Formula, Space group, System, Functional, Result
C2 Fe1 Pa1, #129, -, r²SCAN, net spin moment 0.00 μB per atom
Al1 O6 Y3, #36, -, r²SCAN, "absolute ratio of negative- to positive-Grüneisen mode contributions to thermal expansion at 300 K, calculated with r²SCAN 0.00 %; orientationally averaged coefficient of linear thermal expansion αL at 300 K from fully quasiharmonic r²SCAN calculations 8.9 ppm/K"
Ag3 As4 Cs1 Hg2 Se12 Sn1, #5, -, r2SCAN+rVV10, modulus of rigidity 10 GPa; Young's modulus (Y) 25 GPa
Ba1 Hf6 N9 Sr2, #164, -, r²SCAN, ρ_calc 10.27 g/cm3; formation energy ΔEcp relative to the most competing phases 16 meV atom⁻¹; atomisation energy per atom 6.56 eV atom⁻¹; density of states at the Fermi energy 0.22 per eV per atom
Zr2Nb6In, I4/mmm, -, r²SCAN, net spin moment 0.00 μB per atom
Ba3 Ga4 Zn2, #65, -, r²SCAN, calculated Eg 0.00 eV
Co1 Ir2 S3 Se1, #166, "double counting: following, bands: r2scan, kelvin: 600, wavelength: 633", "r2SCAN+DMFT at 600 K with no U on the anions, paramagnetic, at long wavelengths", DMFT refractive index n in the long-wavelength limit 3.63
yttrium oxyorthogermanate, #62, temperature: 300, r²SCAN, c-axis lattice thermal conductivity at 300 K from the Boltzmann transport equation with r2SCAN 6.86 W m⁻¹ K⁻¹